We ran HISS on interstitial H near the interface of SiO<sub>2</sub> on Si<sub>0.75</sub>Ge<sub>0.25</sub>(001) strained to Si (depth 0.9 Å in Si<sub>0.75</sub>Ge<sub>0.25</sub> (interface 2), 2-fold Si coordination for q = +1, 1-fold for q = -1) (remark: one site in one model; shallow levels aren't counted) and found that its stable charge with the Fermi level at the VBM of Si0.75Ge0.25 is 1 e and its stable charge with the Fermi level at the CBM of Si0.75Ge0.25 is -1 e.